## diamond cubic Si (space group Fd-3m), Sn on Si's site next to interstitial N, charge +1, Cs symmetry, local vibrational mode: the 2nd highest of 3
r2SCAN results
remark: the structure may be metastable in r2SCAN
share of the mode's kinetic energy (on the defect's N): 0.72
share of the mode's kinetic energy (on a Si 1.71 Å from the defect's N): 0.15
share of the mode's kinetic energy (on a Si 1.75 Å from the defect's N): 0.10
share of the mode's kinetic energy (on a Si 1.76 Å from the defect's N): 0.02
angle of the motion from a ⟨111⟩ direction (for the defect's N): 19 degrees

## α-Al2O3 (space group R-3c), C on O's site next to C on O's site, charge -2, C1 symmetry, local vibrational mode: the 2nd highest of 2 found about its light atoms, shared by the defect's C and C
r2SCAN results
share of the mode's kinetic energy (on the defect's C with the shorter distance to its nearest Al): 0.52
share of the mode's kinetic energy (on the defect's C with the longer distance to its nearest Al): 0.20
share of the mode's kinetic energy (on a nearby O): 0.10
share of the mode's kinetic energy (on an Al 1.89 Å from the defect's C): 0.05
angle of the motion from the c axis (for the defect's C with the shorter distance to its nearest Al): 53 degrees

## beta-Si3N4 (space group P63/m), Ti on Si's site next to interstitial H, charge -1, Cs symmetry, local vibrational mode: the 7th highest of 8, mostly of atoms other than the defect's H, in a phonon gap
r2SCAN results
share of the mode's kinetic energy (on an N 2.06 Å from the defect's H, the higher in share of 2 such): 0.19
share of the mode's kinetic energy (on an N 2.06 Å from the defect's H, the lower in share of 2 such): 0.16
share of the mode's kinetic energy (on a nearby N, the highest in share of 3 such): 0.14
share of the mode's kinetic energy (on a nearby N, the 2nd highest in share of 3 such): 0.06
share of the mode's kinetic energy (on a nearby N, the 3rd highest in share of 3 such): 0.05
share of the mode's kinetic energy (on a Si 1.78 Å from the defect's H, the higher in share of 2 such): 0.04

## α-quartz silica, substitutional carbon on the silicon site neighboring substitutional gallium on the silicon site, charge -1, C1 symmetry, local vibrational mode: the 3rd highest of 5, in a phonon gap
r2SCAN results
share of the mode's kinetic energy (on an O 1.33 Å from the defect's C): 0.02
share of the mode's kinetic energy (on a nearby Si, the 3rd highest in share of 3 such): 0.02

## baddeleyite-type hafnium oxide, substitutional silicon on the hafnium site neighboring substitutional strontium on the hafnium site, charge -2, C1 symmetry, local vibrational mode: the 3rd highest of 3
r2SCAN results
remark: may lie within the host's longitudinal optical band
share of the mode's kinetic energy (on an O 1.67 Å from the defect's Si): 0.31
share of the mode's kinetic energy (on the defect's Si): 0.24
share of the mode's kinetic energy (on an O 1.66 Å from the defect's Si): 0.20

## β-gallium oxide, substitutional magnesium on the gallium site neighboring hydrogen in an interstitial position, charge 0, at a 6-fold site of Ga, C1 symmetry, local vibrational mode: the highest of 2, mainly a stretch of O-H
r2SCAN results
share of the mode's kinetic energy (on the defect's H): 0.94
share of the mode's kinetic energy (on an O 0.98 Å from the defect's H): 0.06

## 4H-SiC (space group P63mc), Sc on Si's site next to Si on C's site, 4H polytype, charge 0, C3v symmetry, local vibrational mode: the only one, 2-fold degenerate, in a phonon gap
r2SCAN results
share of the mode's kinetic energy (on the defect's Si): 0.39
share of the mode's kinetic energy (on a Si 2.17 Å from the defect's Si, the highest in share of 3 such): 0.15
share of the mode's kinetic energy (on a Si 2.17 Å from the defect's Si, the 2nd highest in share of 3 such): 0.15
share of the mode's kinetic energy (on a Si 2.17 Å from the defect's Si, the 3rd highest in share of 3 such): 0.15

## baddeleyite (zirconia), substitutional aluminum on the zirconium site neighboring hydrogen in an interstitial position, charge 0, C1 symmetry, local vibrational mode: the 2nd highest of 2, a bend or wag of H across its bond to O
r2SCAN results
share of the mode's kinetic energy (on the defect's H): 0.93
share of the mode's kinetic energy (on an O 0.97 Å from the defect's H): 0.02
share of the mode's kinetic energy (on the defect's Al): 0.02

## IGZO (InGaZnO4) (space group P2/m, No. 10), substitutional nitrogen on the oxygen site neighboring substitutional silicon on the gallium site, Ga and Zn ordered in rows, charge 0, C1 symmetry, local vibrational mode: the highest of 4, shared by the defect's N and Si
r2SCAN results
share of the mode's kinetic energy (on the defect's N): 0.66
share of the mode's kinetic energy (on the defect's Si): 0.30

## wurtzite GaN (space group P63mc), Fe on Ga's site next to S on N's site, charge +1, C3v symmetry, local vibrational mode: the 2nd highest of 2, 2-fold degenerate, in a phonon gap
r2SCAN results
share of the mode's kinetic energy (on the defect's S): 0.76
share of the mode's kinetic energy (on a Ga 2.25 Å from the defect's S, the highest in share of 3 such): 0.08
share of the mode's kinetic energy (on a Ga 2.25 Å from the defect's S, the 2nd highest in share of 3 such): 0.07
share of the mode's kinetic energy (on a Ga 2.25 Å from the defect's S, the 3rd highest in share of 3 such): 0.07

## zinc oxide (ZnO), substitutional copper on the zinc site neighboring hydrogen in an interstitial position, charge 0, Cs symmetry, local vibrational mode: the 2nd highest of 4, a bend or wag of H across its bond to O
r2SCAN results
share of the mode's kinetic energy (on the defect's H): 0.93
share of the mode's kinetic energy (on an O 0.99 Å from the defect's H): 0.05
angle of the motion from the c axis (for the defect's H): 89 degrees

## diamond (carbon), substitutional boron impurity neighboring hydrogen in an interstitial position, charge 0, C1 but nearly Cs symmetry, local vibrational mode: the highest of 3, an asymmetric C-H-B stretch
r2SCAN results
share of the mode's kinetic energy (on the defect's H): 0.94
share of the mode's kinetic energy (on the defect's B): 0.03
angle of the motion from a ⟨111⟩ direction (for the defect's H): 12 degrees

## HZO (HfZrO4) (space group Pc, No. 7), hydrogen in an interstitial position neighboring an oxygen self-interstitial, polar orthorhombic phase, Hf and Zr in alternate (001) planes, charge -3, C1 symmetry, local vibrational mode: the 4th highest of 4, mostly of atoms other than the defect's H and O
r2SCAN results
remark: may lie within the host's longitudinal optical band
share of the mode's kinetic energy (on a nearby O): 0.38
share of the mode's kinetic energy (on an O 2.31 Å from the defect's O): 0.14
share of the mode's kinetic energy (on an O 2.37 Å from the defect's O): 0.08
share of the mode's kinetic energy (on the defect's O): 0.08

## zircon-type hafnium silicate, substitutional yttrium on the hafnium site neighboring hydrogen in an interstitial position, charge 0, C1 symmetry, local vibrational mode: the 2nd highest of 4, a bend or wag of H across its bond to O
r2SCAN results
share of the mode's kinetic energy (on the defect's H): 0.85
share of the mode's kinetic energy (on an O 0.99 Å from the defect's H): 0.05
share of the mode's kinetic energy (on a nearby Si): 0.03
angle of the motion from the c axis (for the defect's H): 60 degrees

## anatase titanium dioxide (space group I41/amd, No. 141), hydrogen in an interstitial position neighboring hydrogen in an interstitial position, charge +2, C2h symmetry, local vibrational mode: the 2nd highest of 4, shared by the defect's H and H
r2SCAN results
share of the mode's kinetic energy (on the other of the defect's two H): 0.70
share of the mode's kinetic energy (on one of the defect's two H): 0.25
share of the mode's kinetic energy (on an O 0.98 Å from the defect's H): 0.04
angle of the motion from the c axis (for the other of the defect's two H): 84 degrees

## sinoite (disilicon dinitride oxide), substitutional aluminum on the silicon site neighboring hydrogen in an interstitial position, charge 0, C1 symmetry, local vibrational mode: the highest of 2, mainly a stretch of N-H
r2SCAN results
share of the mode's kinetic energy (on the defect's H): 0.94
share of the mode's kinetic energy (on an N 1.03 Å from the defect's H): 0.06